Calculations on hafnium molybdenum silicide (HfMoSi) (Pnma, No. 62) with PBEsol yield a formation enthalpy of -0.75 eV per atom.
Calculations on rutile GeO2 (P42/mnm) (+2.25% biaxial strain in the (110) plane) with PBE yield an energy relative to the unstrained structure of 16.86 meV/atom and an avg. in-plane stress (+ = tension) of 11.82 GPa.
Calculations on indium gallium arsenide (In2GaAs3) (I-4m2, No. 119) (+3% biaxial strain in the (001) plane) with PBEsol yield an out-of-plane strain ε⊥ for the (001) orientation of -3.292 %.
Calculations on Nb3WO8 (C2/m) (-1.5% biaxial strain in the (001) plane) with r2SCAN+D3(BJ)-ATM yield a density of states within about 0.4 eV of the Fermi energy of 0.408 states/eV per atom.
With PBE, we obtain for zirconium tungsten oxide (ZrWO5) (I4mm, No. 107) a conduction-band effective mass of 0.44 mₑ.
Calculations on ZnNa2Si2O6 (Fdd2, No. 43) (+1.5% uniaxial strain along [010]) with PBE yield an energy relative to the unstrained structure of 0.666 meV/atom and an applied uniaxial stress (σ > 0 for tension) of 1.149 GPa.
Calculations on NbAs (I41md) with PBE yield a GH of 88.72 GPa, a Young's modulus (Voigt–Reuss–Hill average) of 225.1 GPa, a single-crystal elastic constant C11 of 268.1 GPa, a single-crystal elastic constant C12 of 139.4 GPa, a single-crystal elastic constant C13 of 110.5 GPa and a single-crystal elastic constant C33 of 218.2 GPa.
Calculations on WMoS2Se2 (Cm) (+1.2% shear strain between [010] and [001]) with PET-MAD-S 1.6+D3(BJ) (machine-learned potential) yield an energy relative to the unstrained structure of 0.728 meV/atom and a τ of 0.986 GPa.